{"compound": "SrCaCdBiAs", "space_group": "Cmc21", "method": "r2SCAN+rVV10", "nearest neighbours (Cd–As) [Å]": 2.77, "nearest neighbours (Cd–Bi) [Å]": 2.87, "nearest neighbours (Ca–As) [Å]": 3.08, "nearest neighbours (Sr–As) [Å]": 3.27}
{"compound": "C16H13N3S2", "space_group": "P2_1", "method": "r2SCAN+rVV10", "nearest neighbours (H–N) [Å]": 1.02, "nearest neighbours (C–H) [Å]": 1.08, "nearest neighbours (C–N) [Å]": 1.29, "nearest neighbours (C–C) [Å]": 1.38, "nearest neighbours (C–S) [Å]": 1.73}
{"compound": "CaCo4Sb12", "space_group": "Im-3", "method": "DFT (r2SCAN)", "nearest neighbours (Co–Sb) [Å]": 2.55, "nearest neighbours (Ca–Sb) [Å]": 3.40}
{"compound": "Mg5Ga5Sn", "space_group": "P-6m2", "method": "DFT (r2SCAN)", "nearest neighbours (Ga–Ga) [Å]": 2.51, "nearest neighbours (Mg–Ga) [Å]": 2.64, "nearest neighbours (Mg–Sn) [Å]": 2.98}
{"compound": "Ca4BiSbN", "space_group": "I4mm", "method": "r2SCAN+rVV10", "nearest neighbours (Ca–N) [Å]": 2.39, "nearest neighbours (Ca–Bi) [Å]": 3.23, "nearest neighbours (Ca–Sb) [Å]": 3.23}
{"compound": "K2Ca3Si3O10", "space_group": "P-1", "method": "DFT (r2SCAN)", "nearest neighbours (Si–O) [Å]": 1.60, "nearest neighbours (Ca–O) [Å]": 2.27, "nearest neighbours (K–O) [Å]": 2.64}
{"compound": "MoCr2Ga", "space_group": "Ama2", "method": "DFT (r2SCAN)", "nearest neighbours (Cr–Cr) [Å]": 2.39, "nearest neighbours (Mo–Cr) [Å]": 2.40, "nearest neighbours (Cr–Ga) [Å]": 2.65}
{"compound": "Y6C2NTe3", "space_group": "C2/m", "method": "DFT (r2SCAN)", "nearest neighbours (Y–C) [Å]": 2.56, "nearest neighbours (Y–N) [Å]": 2.56, "nearest neighbours (Y–Te) [Å]": 3.09}
{"compound": "Tb8Rh5C12", "space_group": "C2/m", "method": "DFT (r2SCAN)", "nearest neighbours (C–C) [Å]": 1.29, "nearest neighbours (Rh–C) [Å]": 1.95, "nearest neighbours (Tb–C) [Å]": 2.36}
{"compound": "Ti8PtAu3", "space_group": "P4/mmm", "method": "DFT (r2SCAN)", "nearest neighbours (Ti–Pt) [Å]": 2.72, "nearest neighbours (Ti–Ti) [Å]": 2.79, "nearest neighbours (Ti–Au) [Å]": 2.83}
{"compound": "VMnRh6", "space_group": "P4/mmm", "method": "DFT (r2SCAN)", "nearest neighbours (Rh–Rh) [Å]": 2.64, "nearest neighbours (V–Rh) [Å]": 2.64, "nearest neighbours (Mn–Rh) [Å]": 2.68}
{"compound": "Mg2TiRh3", "space_group": "P4/mmm", "method": "DFT (r2SCAN)", "nearest neighbours (Ti–Rh) [Å]": 2.62, "nearest neighbours (Mg–Rh) [Å]": 2.65}
{"compound": "Li6AgF12", "space_group": "R-3", "method": "DFT (r2SCAN)", "nearest neighbours (Ag–F) [Å]": 1.91, "nearest neighbours (Li–F) [Å]": 1.91}
{"compound": "La5Y11O24", "space_group": "P1", "method": "DFT (r2SCAN)", "nearest neighbours (Y–O) [Å]": 2.25, "nearest neighbours (La–O) [Å]": 2.34}
{"compound": "Co5Ni", "space_group": "Cm", "method": "DFT (r2SCAN)", "nearest neighbours (Co–Co) [Å]": 2.44, "nearest neighbours (Co–Ni) [Å]": 2.46}
{"compound": "ScIn2", "space_group": "I4_1/amd", "method": "DFT (r2SCAN)", "nearest neighbours (In–In) [Å]": 3.01, "nearest neighbours (Sc–In) [Å]": 3.06}
{"compound": "Ba2MgAu7", "space_group": "P-4m2", "method": "DFT (r2SCAN)", "nearest neighbours (Au–Au) [Å]": 2.72, "nearest neighbours (Mg–Au) [Å]": 2.79, "nearest neighbours (Ba–Au) [Å]": 3.36}
{"compound": "MgZrCuZn", "space_group": "F-43m", "method": "DFT (r2SCAN)", "nearest neighbours (Mg–Cu) [Å]": 2.79, "nearest neighbours (Mg–Zn) [Å]": 2.79, "nearest neighbours (Zr–Cu) [Å]": 2.79}
{"compound": "Ni4As", "space_group": "I4/m", "method": "DFT (r2SCAN)", "nearest neighbours (Ni–As) [Å]": 2.40}
{"compound": "MnFe", "space_group": "Imma", "method": "DFT (r2SCAN)", "nearest neighbours (Mn–Mn) [Å]": 2.49, "nearest neighbours (Fe–Fe) [Å]": 2.51}
{"compound": "Sc3Ni2Al", "space_group": "Fd-3m", "method": "DFT (r2SCAN)", "nearest neighbours (Ni–Al) [Å]": 2.52, "nearest neighbours (Sc–Ni) [Å]": 2.81}
{"compound": "Ca3Y3N5", "space_group": "P-1", "method": "DFT (r2SCAN)", "nearest neighbours (Y–N) [Å]": 2.21, "nearest neighbours (Ca–N) [Å]": 2.32}
{"compound": "ScNiB4", "space_group": "I4/mmm", "method": "DFT (r2SCAN)", "nearest neighbours (B–B) [Å]": 1.63, "nearest neighbours (Ni–B) [Å]": 2.02, "nearest neighbours (Sc–B) [Å]": 2.69}
{"compound": "Ba2Fe(BO3)2", "space_group": "P-1", "method": "r2SCAN+U", "nearest neighbours (B–O) [Å]": 1.38, "nearest neighbours (Fe–O) [Å]": 2.05, "nearest neighbours (Ba–O) [Å]": 2.72}